| Formula | Space group | Method | Result |
|---|---|---|---|
| TaRuZnO₆ | P4₂nm | r²SCAN and HSE06 | stiffness matrix element C11 252 GPa; stiffness matrix element C12 183 GPa; stiffness matrix element C13 155 GPa; stiffness matrix element C33 395 GPa; stiffness matrix element C44 85.7 GPa; stiffness matrix element C66 177 GPa |
| Sr2GdCu2GaO7 | Ima2 | r²SCAN and HSE06 | stiffness matrix element C11 187 GPa; stiffness matrix element C12 78.1 GPa; stiffness matrix element C13 72.0 GPa; stiffness matrix element C22 233 GPa; stiffness matrix element C23 87.3 GPa; stiffness matrix element C33 258 GPa |
| PbB2O3F2 | P31m | r2SCAN meta-GGA | stiffness matrix element C11 239 GPa; stiffness matrix element C12 57.4 GPa; stiffness matrix element C13 21.1 GPa; stiffness matrix element C33 86.1 GPa; stiffness matrix element C44 38.5 GPa; stiffness matrix element C15 7.3 GPa |
| V₄SiSe₄S₄ | F4̄3m | r²SCAN+U and PBEsol+U | stiffness matrix element C11 90.2 GPa; stiffness matrix element C12 38.2 GPa; stiffness matrix element C13 30.5 GPa; stiffness matrix element C22 92.3 GPa; stiffness matrix element C23 32.2 GPa; stiffness matrix element C33 93.3 GPa |
| Bi₂ZnCa₂ | Cmc2₁ | r²SCAN+rVV10 and r²SCAN | stiffness matrix element C44 14.6 GPa; stiffness matrix element C55 30.3 GPa; stiffness matrix element C66 37.3 GPa |
| LiTcO₄·3H₂O | P6₃mc | r²SCAN+rVV10 and r²SCAN | stiffness matrix element C11 72.2 GPa; stiffness matrix element C12 28.1 GPa; stiffness matrix element C13 11.2 GPa; stiffness matrix element C33 34.1 GPa; stiffness matrix element C44 13.3 GPa |
| SrBa₃N₂F₂ | Cm | r2SCAN meta-GGA | stiffness matrix element C11 74.1 GPa; stiffness matrix element C12 34.3 GPa; stiffness matrix element C13 34.7 GPa; stiffness matrix element C22 98.0 GPa; stiffness matrix element C23 36.3 GPa; stiffness matrix element C33 92.8 GPa |
| AlInMnSe₄ | I4̄ | r²SCAN+rVV10 and HSE06 | stiffness matrix element C16 0.4 GPa |
| NdK₂P₅O₁₅ | Cc | r2SCAN meta-GGA | stiffness matrix element C46 -0.3 GPa |
| Li3CrF6 | Pna21 | r²SCAN+U and HSE06 | stiffness matrix element C44 41.0 GPa; stiffness matrix element C55 28.9 GPa; stiffness matrix element C66 32.4 GPa |
| FeMgTeO₆ | P312 | r²SCAN+U and HSE06 | stiffness matrix element C11 264 GPa; stiffness matrix element C12 129 GPa; stiffness matrix element C13 58.5 GPa; stiffness matrix element C33 155 GPa; stiffness matrix element C44 45.2 GPa; stiffness matrix element C15 -0.6 GPa |
| ZnCaOS | Cmc2₁ | r2SCAN meta-GGA | stiffness matrix element C11 145 GPa; stiffness matrix element C12 62.7 GPa; stiffness matrix element C13 34.5 GPa; stiffness matrix element C22 124 GPa; stiffness matrix element C23 46.1 GPa; stiffness matrix element C33 145 GPa |
| luzonite-type In₀.₂₅Ga₀.₇₅P | - | r2SCAN meta-GGA | stiffness matrix element C11 128 GPa; stiffness matrix element C12 58.9 GPa; stiffness matrix element C44 63.2 GPa |
| GeNb₂O₆ | Cc | r2SCAN meta-GGA | stiffness matrix element C46 9.8 GPa |
| GeSi7O16 | P3121 | r2SCAN meta-GGA | stiffness matrix element C11 81.4 GPa; stiffness matrix element C12 14.6 GPa; stiffness matrix element C13 16.5 GPa; stiffness matrix element C33 108 GPa; stiffness matrix element C44 56.4 GPa; stiffness matrix element C14 15.0 GPa |
| La6MgSn2S14 | P3 | r2SCAN meta-GGA | stiffness matrix element C11 102 GPa; stiffness matrix element C12 35.5 GPa; stiffness matrix element C13 48.1 GPa; stiffness matrix element C33 71.3 GPa; stiffness matrix element C44 36.2 GPa; stiffness matrix element C14 -2.8 GPa |
| InSb(P2O7)2 | Pna21 | r2SCAN meta-GGA | stiffness matrix element C44 44.7 GPa; stiffness matrix element C55 45.8 GPa; stiffness matrix element C66 40.3 GPa |
| Ag2AlBSe4 | I-4 | r2SCAN meta-GGA | stiffness matrix element C11 94.2 GPa; stiffness matrix element C12 57.2 GPa; stiffness matrix element C13 58.8 GPa; stiffness matrix element C33 79.7 GPa; stiffness matrix element C44 15.1 GPa; stiffness matrix element C66 30.3 GPa |
| SnNbMoO6 | P42nm | r²SCAN+U and HSE06 | stiffness matrix element C11 260 GPa; stiffness matrix element C12 195 GPa; stiffness matrix element C13 155 GPa; stiffness matrix element C33 428 GPa; stiffness matrix element C44 82.7 GPa; stiffness matrix element C66 207 GPa |
| YAgMgF6 | P42nm | r2SCAN meta-GGA | stiffness matrix element C11 92.1 GPa; stiffness matrix element C12 73.4 GPa; stiffness matrix element C13 62.3 GPa; stiffness matrix element C33 129 GPa; stiffness matrix element C44 11.4 GPa; stiffness matrix element C66 62.1 GPa |
| MgHg2Se2S | Cmc21 | r²SCAN+rVV10 and r²SCAN | stiffness matrix element C11 74.7 GPa; stiffness matrix element C12 48.0 GPa; stiffness matrix element C13 39.7 GPa; stiffness matrix element C22 74.4 GPa; stiffness matrix element C23 40.4 GPa; stiffness matrix element C33 88.2 GPa |
| GaPO4 | C2221 | r2SCAN meta-GGA | stiffness matrix element C44 42.6 GPa; stiffness matrix element C55 44.9 GPa; stiffness matrix element C66 22.9 GPa |
| SnBa₂OF₆ | Cc | r2SCAN meta-GGA | stiffness matrix element C46 3.5 GPa |
| Ba₅B₃O₉Br | C222₁ | r2SCAN meta-GGA | stiffness matrix element C11 123 GPa; stiffness matrix element C12 42.9 GPa; stiffness matrix element C13 51.2 GPa; stiffness matrix element C22 89.3 GPa; stiffness matrix element C23 51.0 GPa; stiffness matrix element C33 90.5 GPa |